First-principles data

Formula	Space group	Theory	Result
Y<sub>2</sub>Pd<sub>3</sub>GaGe<sub>4</sub>	P-4m2	DFT (r2SCAN)	L* 76; redness (a*) 2; CIE 1976 b* coordinate -1; chroma (C*<sub>ab</sub>) 3
Rb<sub>2</sub>ZrBr<sub>4</sub>F<sub>2</sub>	C2/m	r2SCAN+rVV10 shifted to the HSE06 gap	refractive index at 589 nm for light polarized at 11° to a 1.68; refractive index n along [010] at λ = 589 nm 1.85; refractive index (589 nm, 52° from c) 1.86
Ba3Rh2MoO9	P63/mmc	DFT (r2SCAN)	VB1–VB2 splitting 0.00 eV
Ni<sub>2</sub>Cu<sub>5</sub>Zn<sub>2</sub>	Cm	DFT (r2SCAN)	worst-axis resistivity scaling figure of merit ρ<sub>0</sub> × λ 11.8 ×10⁻¹⁶ Ω m²
Cs<sub>3</sub>Ti<sub>2</sub>Cl<sub>9</sub>	P6<sub>3</sub>/mmc	r2SCAN+U+rVV10	maximum sphere-projected spin moment 0.80 μB; splitting between spin-up and spin-down bands averaged over the top 1 eV of filled states 0.000 eV; average spin splitting within 1 eV above the conduction band minimum 0.00 eV; energy of the lowest competing magnetic order relative to the lowest altermagnetic order 0.1 meV per magnetic atom
Mn<sub>2</sub>Cr(PO<sub>4</sub>)<sub>3</sub>	C2/c	r2SCAN+U shifted to the HSE06 gap	computed absorption edge offset above E<sub>g</sub> 0.20 eV; E<sub>onset</sub> (direct absorption, α = 10/μm) 3.14 eV; direct absorption coefficient at 589 nm 0.00 per μm; photovoltaic efficiency limit of a 0.5 μm film from direct optical transitions 7.8 %
MgCd3O4	Cmmm	DFT (r2SCAN)	effective hole mass parallel to b 0.51 m0; hole effective mass along the c axis 1.3 m0; m<sub>h</sub>* (∥ a) 1.4 m0
YTcO4Br	C2/m	r2SCAN shifted to the HSE06 gap	computed absorption edge offset above E<sub>g</sub> 0.88 eV; E<sub>onset</sub> (direct absorption, α = 10/μm) 3.52 eV; direct absorption coefficient at 589 nm 0.39 per μm; photovoltaic efficiency limit of a 0.5 μm film from direct optical transitions 14.6 %
LiBa<sub>2</sub>As<sub>2</sub>	C2/m	r2SCAN+rVV10	E<sub>hull</sub> 51 meV per atom; energy of cohesion 3.63 eV/atom; D<sub>calc</sub> 4.94 g/cm^3
Ba<sub>5</sub>Ga<sub>5</sub>Bi	P-6m2	DFT (r2SCAN)	E<sub>f</sub> -0.67 eV/atom
AgPtAsO<sub>6</sub>	P-31c	DFT (r2SCAN)	average Bader charge of Ag 1.20 e; average Bader charge of Pt 1.80 e; average Bader charge of As 2.80 e; average Bader charge of O -0.97 e
Ba<sub>2</sub>MgPt<sub>2</sub>Sn<sub>3</sub>	Cm	DFT (r2SCAN)	unscreened Drude plasma frequency ħω_p 3.05 eV; minimum Drude plasma frequency over polarization directions 2.36 eV; energy of the lowest plasmon mode 11.38 eV; solar absorptance at zero transmittance 47 %; light transmittance τ<sub>v</sub> of a 10 nm layer 34 %; width of the hyperbolic frequency range 0.00 eV